Calculated properties

crystal, symmetry, system, functional, tensile surface stress averaged over directions [N/m]
Ti₃CuO, No. 63, "(130) surface plane, terminated by Cu over 3 Ti", r2SCAN, 2.1
NaCl-type ZrAs, -, "(111) surface plane, terminated by half a layer of Zr over As", r2SCAN, -0.5
Ca₃Au, No. 62, "(010) surface plane, terminated by Ca over CaAu", r2SCAN, 0.4
ZrIn3, I4/mmm, "(101) surface, ending in half a plane of In over In, In and Zr", r2SCAN, 2.3
triclinic Ag₂Mo₂O₇, -, "(010) surface plane, terminated by O over O and Ag", r2SCAN, 1.0
CaIrGe₃, No. 107, "(100) surface plane, terminated by CaIrGe₃ over CaIrGe₃", r2SCAN, 1.2
TiV2C, Cmcm, "(021) surface, ending in Ti over V", r2SCAN, 3.2
Sr2MnMoO6, I4/m, "(001) surface, ending in half a plane of Sr over O", r2SCAN+U, -1.9
Y₃PTe₂, No. 12, "(001) surface plane, terminated by half a layer of Te over 3 Y", r2SCAN+rVV10, 1.0
La₄Bi₂O, No. 139, "(001) surface plane, terminated by La over Bi", r2SCAN+rVV10, 2.3
CuAuAl₄, No. 123, "(101) surface plane, terminated by Al over Al and CuAu", r2SCAN, 0.5
3R-CaGe₂, -, "(101̄1) surface plane, terminated by Ge over Ca", r2SCAN, 0.3
BaF4, P21/m, "(101) surface, ending in 0.5 F (out of 2 F) over 1.5 F (out of 2 F) and Ba", r2SCAN, 1.3
SrCu₄Sn₂, No. 140, "(110) surface plane, terminated by half a layer of Sr over Sn", r2SCAN, 0.9
TiAl3-type HfGa₃, -, "(112) surface plane, terminated by HfGa₃ over HfGa₃", r2SCAN, 1.4
Magnéli phase W₁₀O₂₉, -, "(001) surface plane, terminated by WO over O", r2SCAN, 2.7
SrCuSb, P63/mmc, "(10-12) surface, ending in CuSb over 2 Sr", r2SCAN+rVV10, 0.1
SrIn₄, No. 139, "(112) surface plane, terminated by In over SrIn₂", r2SCAN, 1.7
BaMnBiF, No. 129, "(101) surface plane, terminated by Ba over MnF", r2SCAN+rVV10, -0.1
MnFeGe, P-3m1, "(10-11) surface, ending in half a plane of Mn over Fe", r2SCAN, 1.1
La₂MgZn₄Ga₃, No. 115, "(112) surface plane, terminated by ZnGa over La₂MgZn₂Ga", r2SCAN, 1.0
Ag2TeS3, Cc, "(010) surface, ending in S over Ag and S", r2SCAN, 0.4
Ba6Bi3O2, I4/mmm, "(103) surface, ending in Bi over 2 Ba", r2SCAN+rVV10, 0.4
Cu₂InAlTe₄, No. 121, "(001) surface plane, terminated by half a layer of Cu over 2 Te", r2SCAN+rVV10, 0.1